Simulation summary

tetragonal Ti3CrPt12 (space group P4/mmm); r2SCAN; total magnetic moment per atom 0.22 μB/atom